Computed values

HSE06 on r²SCAN geometries gives an O atom (bonded to 2 In and 2 Zn; 2.95 Å from the defect) at interstitial H (charge -1; as H on metal; nearest metals In at 1.8 Å, In at 1.9 Å, Zn at 2.7 Å, Zn at 3.4 Å and In at 3.4 Å) in amorphous phase of In-Ga-Zn-O with 5:1:3 cation stoichiometry (remark: such values missed their lab check; a learned potential made the glass; usually not the lowest form at this charge; includes a lasting rearrangement of the glass; the sign means little, as η is near 1) a nuclear quadrupole coupling constant C_Q of ¹⁷O of 1.99 MHz.
HISS gives an O vacancy with added 2 F near the interface of monoclinic HfO2(001) on amorphous SiO2 (6.2 Å into the amorphous SiO2 from interface 1) (remark: one site in one model; includes a wider rearrangement of the stack; not checked against measurements) a passivation reaction energy (negative if exothermic) exchanging atoms with F2 molecules (Fermi level at mid-gap of monoclinic HfO2) of -7.04 eV and a passivation reaction energy (negative if exothermic) from 2 HF, releasing H2 (Fermi level at mid-gap of monoclinic HfO2) of -0.96 eV.
r²SCAN+rVV10 gives a surface O atom (bonded to H and Sn, and to In of the adsorbate; donating an H bond to O; 0.1 Å above the adsorbate-free surface's top heavy atom) beside the adsorbed product of the step O-InMe2* + H2O → O-InMe(OH)* + CH4 (earlier: InMe3 binds at O-H and loses Me as CH4) on hydroxylated SnO2(110) surface of rutile carrying 4.7 terminal plus 4.7 bridging OH per nm² (surface coverage 0.78 nm⁻²) (remark: the product may have lower forms) a bond length d(O-H) of 0.98 Å, a bond length d(O-Sn) of 2.09 Å, a d(O–In_ads) of 2.14 Å and a hydrogen-bond distance from the donated H to the O acceptor of 2.12 Å.
PBEsol ΔSCF on r²SCAN+rVV10 geometries predicts that a Cl atom (in CH3AlClO3; bonded to Al; accepting an H bond from O) of the adsorbed product of the step O-AlMeCl* + O3 → O-AlCl(CH2-OOOH)* (earlier: AlMe2Cl monomer binds at O-H and loses Me as CH4) on α-cristobalite SiO2(101) with 4.9 single silanols per nm² (coverage 0.61 per nm²) (remark: its lab check passed, but had no case like this; the product may have lower forms) has an EB(Cl 2p3/2) (adsorbate-free surface E_vac = 0, calibrated to one experimental line) of 204.94 eV.
ωB97X-D3(BJ) predicts that the gas-phase ligand exchange NbI5 + Al(C2H5)3 → Nb(C2H5)I4 + Al(C2H5)2I has a ΔSTS (298 K, 1 bar, singlet, step 1 of 2, vs. separated reactants) of -205.7 J/(mol K) and a zero-point energy contribution to the transition-state enthalpy relative to the separated reactants (singlet pathway, step 1 of 2) of 4.3 kJ mol⁻¹.
r2SCAN predicts that the O-Cl pair (O_S–Cl_S) in 2H-molybdenum disulfide in P63/mmc, #194 (2H polytype, at the measured lattice, charge +1, C3v symmetry, atom: the defect's O, with 3 Mo as neighbours) has an Einstein frequency along the stiffest axis (all other atoms fixed) of 496 1/cm, a single-atom vibrational frequency along the axis of intermediate stiffness with all other atoms frozen of 486 1/cm and a lowest principal Einstein frequency of the atom with the rest of the lattice held fixed of 483 1/cm.
transition-state theory on HSE06-D3(BJ)//r²SCAN+rVV10 with a ωB97M-V cluster correction gives the reaction F* + H* → HF(g) (recombinative desorption) at the two atoms of one dimer (Ge-F and Ge-H) on otherwise chlorine-terminated Si(001)-2×1 surface (lateral cell size 2.36 nm²) (remark: r2SCAN+rVV10 missed its lab check on barriers) a log₁₀[k(400 °C)/s⁻¹] for the barrier-crossing step of -0.9, a log₁₀[k(600 °C)/s⁻¹] for the barrier-crossing step of 2.3, a log₁₀[k(800 °C)/s⁻¹] for the barrier-crossing step of 4.4 and a log₁₀[k(1000 °C)/s⁻¹] for the barrier-crossing step of 5.8.
transition-state theory on HSE06-D3(BJ)//r²SCAN+rVV10 gives the etch step (*Si)2(*SiCl)CCl + HCl(g) → (*Si)2CHCl + *SiCl2 (HCl breaking the C-Si dimer bond; C in place of the reacting Si atom) on Si(100)-(2×1), with one Cl on each dimer atom (1.18 nm² cell) (remark: r2SCAN+rVV10 missed its lab check on barriers; a lower path may exist) a base-10 logarithm of the reaction rate in s⁻¹ per unoccupied site, starting from the gaseous reactant at 1 Torr and 25 °C of -25.5, a base-10 logarithm of the reaction rate in s⁻¹ per unoccupied site, starting from the gaseous reactant at 1 Torr and 250 °C of -13.2, a base-10 logarithm of the reaction rate in s⁻¹ per unoccupied site, starting from the gaseous reactant at 1 Torr and 600 °C of -6.5, a log10 of the forward rate constant (s⁻¹) at 25 °C, starting from the adsorbed reactant of -19.3 and a log10 of the forward rate constant (s⁻¹) at 250 °C, starting from the adsorbed reactant of -6.2.
r²SCAN+rVV10 gives the reaction O-H* + O-Al(acac)2* → (O)2Al(acac)* + Hacac (later ligand exchange; following O-H* + Al(acac)3 → O-Al(acac)2* + Hacac; the grafted Al is bonded to one O and two OH of the surface) on α-Al2O3(0001) hydroxylated to 15.3 bridging OH/nm² (lateral cell size 1.37 nm²) (remark: this method missed its lab check on barriers) an energy barrier of 0.62 eV and an E(TS) − E(adsorbed products) of 0.19 eV.
HSE06 gives the B-Al pair (B_Si–Al_Si) in sinoite (disilicon dinitride oxide) (charge +1, spin 3/2, about C1 symmetry, nucleus: B with 1 O at 1.43 Å and 3 N at 1.54 to 1.66 Å, part of the defect, 1.59 Å from the atom with the most spin) an integrated spin magnetization in the atom's Voronoi volume of -0.023 electrons, a l = 0 projected spin population in the atom's PAW sphere of -0.008 electrons and a p-orbital spin population in the atom's PAW sphere of -0.026 electrons.
r2SCAN gives an In atom (bonded to 6 O; to 5 O without the defect; 2.57 Å from the defect) at an O vacancy holding two H (charge +2; as one H on metal and a hydroxyl; the missing O was bonded to 1 In, 1 Ga and 1 Zn; nearest metals Ga at 1.7 Å, In at 2.3 Å, Zn at 2.4 Å, In at 3.3 Å and Zn at 3.4 Å) in amorphous In-Ga-Zn oxide (In:Ga:Zn = 2:1:2) (remark: such values missed their lab check, which had only other elements; a learned potential made the glass) a ¹¹⁵In C_Q of 159 MHz and a quadrupolar asymmetry of 0.52.
HSE06 predicts that a substitutional Co impurity at the La site (Co_La) in hexagonal lanthanum oxide (charge +2, spin 3, about Cs symmetry, nucleus: La with 7 O at 2.32 to 2.77 Å, 3.38 Å from the atom with the most spin, mean of 2 alike) (remark: a lower, rearranged state exists) has an integrated spin magnetization in the atom's Voronoi volume of -0.001 electrons, a l = 0 projected spin population in the atom's PAW sphere of 0.001 electrons, a p-orbital spin population in the atom's PAW sphere of 0.003 electrons and an atomic d spin population ρd (PAW sphere) of -0.004 electrons.
ωB97M-V//ωB97X-D3(BJ) gives the gas-phase dissociative ionization e⁻ + HfCl3(hmds) → HfCl2(hmds)⁺ (rearranged) + Cl + 2 e⁻ (hmds: bis(trimethylsilyl)amido) (remark: not checked against measurements) a 0 K thermochemical threshold energy of 10.69 eV.
r²SCAN+rVV10 gives Fe_Zr defect in a free-standing 1T-ZrS2 monolayer (remark: such values missed their lab check) a (+2/+1) thermodynamic transition level above the valence band edge of -0.36 eV, a (+2/+1) thermodynamic transition level below the conduction band edge of 1.90 eV, an absolute (+2/+1) transition level (vacuum level = 0) of -7.16 eV, a (-1/-2) thermodynamic transition level above the valence band edge of 1.72 eV, a (-1/-2) thermodynamic transition level below the conduction band edge of -0.19 eV and an absolute (-1/-2) transition level (vacuum level = 0) of -5.08 eV.
rev-vdW-DF2 gives a lone Ag adatom on TiN(111) with a complete NH adlayer where the next N atoms would sit (remark: the same calculation in r2SCAN+rVV10 missed its lab check on barriers; an idealized termination) an Ed (hopping, easiest direction) of 0.022 eV.
LAK on r²SCAN geometries gives bulk GaSb (F-43m) in which 1.56% of the gallium sites are occupied by magnesium (impurity density 2.7×10²⁰ cm⁻³) (regular array of uncharged dopant atoms, r2SCAN+rVV10-optimized cell of the undoped host, spin-orbit effects omitted) (remark: the same calculation in HSE06 missed its lab check) a Moss–Burstein shift from rigid-band doping of the pure host to the same hole concentration of 0.319 eV, a plasma effective mass of holes (undoped host, rigid bands, same carrier density) of 0.310 m₀ and an unscreened plasma frequency ħω_p (rigid-band model of the undoped host, same hole density) of 1.10 eV.
PBEsol on HSE06 geometries gives the F-Al pair (F_O–Al_Ti) in tetragonal strontium titanate in I4/mcm, #140 (charge +1, spin 1/2, on the O site with 4 Sr and 2 Ti at a mean 2.49 Å, about C1 symmetry, nucleus: O with 2 Ti at 1.93 to 1.99 Å and 2 Sr at 2.65 to 2.66 Å, 2.83 Å from the atom with the most spin) (remark: some of the distortion may be the host's own) a ¹⁷O isotropic hyperfine coupling constant of -3.89 MHz, a uniaxial hyperfine constant b of the oxygen-17 nucleus (A∥ = a + 2b) of -7.22 MHz, an electric quadrupole interaction constant eQV_zz/h of O-17 of -0.88 MHz and an integrated spin magnetization in the atom's Voronoi volume of 0.046 electrons.
PBE0-D4//rev-vdW-DF2 predicts that solid Al2Mg(acac)4(OiPr)4 (molecular crystal, space group Ccce, 2 formula units per primitive cell) (remark: the same calculation in rev-vdW-DF2 missed its lab check on differences between like compounds; melting and decomposition are ignored; this method overstates metal-organics' vapor pressures, on average over tenfold) has a log10 of the vapor pressure in Pa at 25 °C of -6.5, a log10 of the vapor pressure in Pa at 200 °C of 3.6, a log10 of the vapor pressure in Pa at 250 °C of 5.3, a log10 of the vapor pressure in Pa at 300 °C of 6.6 and a T_sub at a vapor pressure of 1 Torr of 435 K.
harmonic transition-state theory on r²SCAN+rVV10//rev-vdW-DF2 gives the dissociation of adsorbed C2H6 into adsorbed C2H5 and H on Rh(100) (remark: the same calculation in rev-vdW-DF2 missed its lab check on barriers) a log₁₀ of the forward rate constant kf (s⁻¹) at 200 °C of 9.0, a log₁₀ of the forward rate constant kf (s⁻¹) at 300 °C of 9.5, a log₁₀ of the forward rate constant kf (s⁻¹) at 400 °C of 9.8, a base-10 logarithm of the per-site reverse rate constant in s⁻¹ at 300 °C and unit coverages of 7.3 and a log10 of the reactive sticking coefficient at 300 °C of -1.1.
r²SCAN ΔSCF on HSE06 geometries predicts that a Ga atom (bonded to 3 N at 1.99 to 2.12 Å and 1 Al at 2.76 Å; 1.8 Å from the defect's centre; 3.3 Å into the Al0.25Ga0.75N from the interface at the Ga face (0001) of Al0.25Ga0.75N) at an N vacancy (charge -1; 4.0 Å into the Al0.25Ga0.75N from the interface at the Ga face (0001) of Al0.25Ga0.75N) in a stack of Al2O3/Al0.25Ga0.75N(0001) (remark: atoms' shifts narrowly missed their lab check; one small model of the interface; the glass has partly ordered) has a ΔEB(Ga 2p) relative to the same atom in the defect-free system of -1.14 eV.
HSE06 predicts that O_i defect in amorphous In-Ga oxide, cation ratio In:Ga = 2:1 (mean over 4 sites with 2 In + 1 Ga around the defect's anion, Fermi level at the conduction band minimum, against ½O2) (remark: a learned potential made the glass; not checked against measurements, and a related check on crystals missed) has a defect formation energy, q = -2 of -0.81 eV.
rev-vdW-DF2 gives the reaction ScI3* → ScI2* + I* on Al/Sc-terminated Al3Sc(111) precovered with 10.3 Sc per nm² (1.16 nm² cell) (remark: this method missed its lab check on clean surfaces' barriers; an adsorbed state may be short-lived; it may split as it lands; the saddle has no imaginary mode on a rigid slab) a forward barrier Ea,fwd, referenced to the adsorbed reactant of 0.15 eV.
r2SCAN gives the recoil ejection of Cl from the surface of rearranged form of bare β-Ga2O3(010), then modified (O replaced by 2 Cl: 0.7 per nm²) (topmost Cl, bonded to 2 Ga atoms of the slab, initial velocity along the outward normal, 1.37 nm² supercell, T = 0 K) a mean length of its Cl-Ga bonds to the surface before the kick of 2.38 Å, a Bader charge on the kicked Cl atom before the kick of -0.57 e and an average net atomic charge (Bader) per Ga atom bonded to it before the recoil is applied of 1.85 e.
RPBE//rev-vdW-DF2 gives the reaction C2H2* → CHC* + H* on Al-terminated D023-ZrAl3(110) a forward barrier Ea,fwd, referenced to the adsorbed reactant of 1.67 eV and a transition-state energy referenced to the vapor-phase reactant of -0.19 eV.
ωB97M-V/SMD//B3LYP-D4 predicts that the aqueous cleavage of the Si-N bond of Si(OPO(OH)2)(OH)2-NHSiH3 (a cluster model of nitride in phosphoric acid) by two HF (associative reaction path, 1 M etchant as a preformed complex, 3 added explicit waters) (remark: this method missed its lab check) has a ΔG of the reactant complex vs. separated reactants (25 °C) of -5.1 kJ mol⁻¹, a G_rel of the 1st TS (forming Si–F bond, 25 °C, zero at separated reactants) of 24.2 kJ mol⁻¹, a ΔG of the first intermediate (adduct) vs. separated reactants at 25 °C of -3.5 kJ mol⁻¹, a Gibbs free energy of the second transition state (H transfer) relative to the separated reactants at 25 °C of 2.0 kJ mol⁻¹, a free energy of intermediate 2 (an adduct) with respect to the isolated reactants at 25 °C of -44.6 kJ mol⁻¹ and a ΔG‡ for Si-N bond cleavage via TS3 measured from the separated reactants at 25 °C of -25.4 kJ mol⁻¹.
r²SCAN+rVV10 predicts that the reaction Si-C + HBr → Si-Br + H-C of one molecule with one Si-C bond in a-SiC:H (42 at.% H, Si40C44H60) (barrier top at a typical 1.92 Å bond, attacked Si 4-fold coordinated by C, leaving C bound to 2 H and 2 Si at 103°, 109° and 120° to the bond) (remark: the glass is a bond-switching model; other bonds change too; the highest of 2 saddles; a higher saddle may lie on the way) has a net Bader charge of the silicon atom under attack of 2.61 e, a Bader charge on the leaving C atom of -1.26 e, a QTAIM charge of the molecule's Br atom of -0.54 e and a net atomic charge of the transferred H from Bader analysis of 0.25 e.
HSE06 predicts that the P-Mg pair (P_In–Mg_In) in InP (indium phosphide) (charge 0, spin 1/2, about C1 symmetry, nucleus: P with 1 P at 2.27 Å and 3 In at 2.61 to 2.68 Å, 4.0 Å from the atom with the most spin) (remark: the isotropic part lacks core polarization) has an eigenvalue of A(³¹P) closest to zero of 60.1 MHz, a ³¹P principal hyperfine coupling constant (intermediate in magnitude) of 63.6 MHz and a strongest principal phosphorus-31 hyperfine coupling of 111 MHz.
PBEsol on r²SCAN geometries predicts that a substitutional Os impurity at the C site (Os_C) in cubic TaC (tantalum carbide) in Fm-3m, #225 (chemical-potential range limited by precipitation of the pure elements or by vacancies forming spontaneously, without other compounds as competing phases) (remark: not checked against measurements) has a solution energy of Os under Ta-rich conditions, relative to bulk Os of 6.44 eV and a solution energy of Os under C-rich conditions, relative to bulk Os of 6.87 eV.
rev-vdW-DF2 predicts that the band of the rock of NH2 bonded to Si (mixed with the motion of the slab's own bonds; 7 modes per cell) at the reacting site before the step N-H* + MoF6 → N-MoF5* + HF on β-Si3N4(0001) functionalized with NH2 at 6.0/nm² and NH at 6.0/nm² (A_cell = 1.5 nm²) (remark: such values missed their lab check in r2SCAN+rVV10; other bonds also changed, which the equation doesn't show) has an intensity-weighted band center in the harmonic approximation of 864 1/cm.
PBEsol on HSE06 geometries predicts that an O vacancy (charge +2; 5.8 Å into the amorphous SiO2 from the interface; nearest its centre are O at 1.8 Å, Si at 1.9 Å and Si at 2.0 Å) in a stack of amorphous SiO2 with an orthorhombic Hf0.5Zr0.5O2(100) overlayer (remark: atoms' shifts narrowly missed their lab check; one small model of the interface; the alloy is an ordered stand-in) has a change in initial-state O 1s binding energy caused by the defect at one atom 3.9 Å from its centre of 1.42 eV, a defect-induced chemical shift of the silicon 2p binding energy (initial state, one atom, lower-valued of 2 environments at 4.0 Å from the defect centre) of 1.22 eV, a defect-induced chemical shift of the silicon 2p binding energy (initial state, one atom, higher-valued of 2 environments at 4.0 Å from the defect centre) of 1.63 eV, a defect-induced chemical shift of the oxygen 1s binding energy (initial state, one atom, lower-valued of 2 environments at 4.1 Å from the defect centre) of 0.87 eV and a defect-induced chemical shift of the oxygen 1s binding energy (initial state, one atom, higher-valued of 2 environments at 4.1 Å from the defect centre) of 1.20 eV.
r²SCAN+rVV10//rev-vdW-DF2 predicts that SiN(CH3)2_ad → N(CH3)2_ad + Si_ad on Ti5Si3(0001) (mixed Si and Ti termination) (remark: not checked against measurements; run without spin, with rev-vdW-DF2's change with spin added; the program warned about an electronic state) has a reaction energy at infinite separation of the adsorbed species of -0.40 eV.
HSE06-D3(BJ)//r²SCAN+rVV10 with a ωB97M-V cluster correction predicts that the etch step (*Ge)(*GeH)2GeH + HCl(g) → (*GeH)2GeHCl + *GeH (HCl breaking the Ge-Ge back bond) on Ge(110) with a single hydrogen atom chemisorbed on each first-layer germanium atom (1.36 nm² slab model) (remark: r2SCAN+rVV10 missed its lab check on barriers) has an energy barrier from the adsorbed reactants to the transition state of 2.28 eV, an E(TS) − E(separated reactants) of 2.14 eV, a reverse activation energy of 2.19 eV and an overall Ea (max. rise from any state to a later state) of 2.28 eV.